Computed values

r2SCAN+rVV10 run on α-cristobalite SiO2(101) with 4.9 single silanols per nm², band of the O-H stretch of OH bonded to Si (one mode per cell) at the reacting site before the step Mg-O-H* + HfCl4 → Mg-O-HfCl3* + HCl (earlier: MgCp2 binds at O-H and loses Cp as CpH, then H2O replaces the grafted group's Cp with OH, releasing CpH), 1.6 nm² cell (remark: such values missed their lab check in r2SCAN+rVV10; other bonds also changed, which the equation doesn't show) finished: vibrational frequency in the harmonic approximation = 3777 cm-1, anharmonicity-corrected wavenumber (Morse model) = 3588 cm-1, harmonic frequency with H replaced by D = 2750 cm-1
rev-vdW-DF2 run on H-terminated Si(100)-(2×1) (one H per dimer atom), band of the rock of CH3 bonded to C (mixed with the N-C stretch of CH3 bonded to N; the higher in wavenumber of 2 such; one mode per cell) at the reacting site after the step Si-H* + Hf(NEtMe)4 → Si-Hf(NEtMe)3* + HNEtMe, 1.2 nm² cell (remark: the product may have lower forms) finished: vibrational frequency in the harmonic approximation = 1190 cm-1
DFT-PBEsol run on AlN(10-10) with all Al on-top sites singly occupied by NH₂ and all N on-top sites by H, band of the N-H stretch of hydrogen-bonded NH2 bonded to Al (one mode per cell) at the reacting site before the step N-H* + N-Hf(NH2)3* → (N)2Hf(NH2)2* + NH3 (earlier: HfCl4 binds at N-H and loses Cl as HCl, then NH3 replaces the grafted group's Cl with NH2, releasing HCl (three times)), 0.9 nm² cell (remark: another conformer than in r2SCAN+rVV10) finished: vibrational frequency in the harmonic approximation = 3296 cm-1
RPBE at r2SCAN's lattice run on ordered Hf₀.₅Zr₀.₅O₂ in No. 7, defect pair of C substituting for O and La substituting for Hf, polar orthorhombic phase, Hf and Zr in alternate (001) planes, charge -1, at a 4-fold site of O, C1 symmetry, local vibrational mode: the only one, an asymmetric Zr-C-Hf stretch (remark: its lab check passed, but had no case like this) finished: vibrational frequency in the harmonic approximation = 851 cm-1
RPBE at r2SCAN's lattice run on wurtzite GaN in P63mc, interstitial N next to interstitial N, charge +1, C1 symmetry, local vibrational mode: the 2nd highest of 7, shared by the defect's N and N finished: vibrational frequency in the harmonic approximation = 1173 cm-1
DFT-r2SCAN run on germanium, defect pair of a C substitutional and a Sn substitutional, at the measured lattice, charge 0, C3v symmetry, local vibrational mode: the 2nd highest of 2 finished: vibrational frequency in the harmonic approximation = 518 cm-1, harmonic vibrational frequency (64-site supercell, single k-point) = 496 cm-1, harmonic frequency with ¹³C substituted for ¹²C at the defect C atom = 499 cm-1
rev-vdW-DF2 run on bare (0001)-oriented Ru, band of the C-O stretch of CO bonded to Ru (mixed with the C-O stretch of CO bonded to W; one mode per cell) at the reacting site before the step W(CO)5* → W(CO)4* + CO* (earlier: W(CO)6 dissociates at its bond to CO), 1.0 nm² cell (remark: such values missed their lab check in r2SCAN+rVV10) finished: vibrational frequency in the harmonic approximation = 1959 cm-1
HSE06 at r2SCAN's lattice run on 4H-silicon carbide in No. 186, defect pair of B substituting for Si and Sc substituting for Si, 4H polytype, charge 0, C1 symmetry, local vibrational mode: the 3rd highest of 3, mostly of atoms other than the defect's B, in a phonon gap (remark: its lab check passed, but had no case like this) finished: vibrational frequency in the harmonic approximation = 683 cm-1